Simulation summary

Y₂Cu₆Al (101̄0) surface (P3̄m1), slab thickness = 13.9 Å / BLYP / vacuum work function: 2.32 eV
Mg₄Pd₃Au (112̄0) surface (R3̄m), slab thickness = 9.0 Å / DFT-PBEsol / vacuum work function: 4.14 eV
Ti2TaRu3 (Cmmm), (010) surface, 19.5 Å film / DFT-r2SCAN / vacuum work function: 4.56 eV
Mg₃WN₃ (001) surface (Cmcm), slab thickness = 8.9 Å / DFT-HSE06 / vacuum work function: 3.19 eV
PdAu₄Ag₃ (100) surface (I4/mmm), slab thickness = 8.1 Å / DFT-r2SCAN / vacuum work function: 4.69 eV
WFePt₂ (110) surface (P4/mmm), slab thickness = 3.8 Å / DFT-HSE06 / vacuum work function: 4.80 eV
NiAgZn₄, (100) film, ~13 Å thick ({001} of the parent tetragonal lattice) / r2SCAN-L / vacuum work function: 3.75 eV
Pd₃Au₃Ga₂ (101̄0) surface (P6̄2m), slab thickness = 18.3 Å / DFT-PBEsol / vacuum work function: 4.87 eV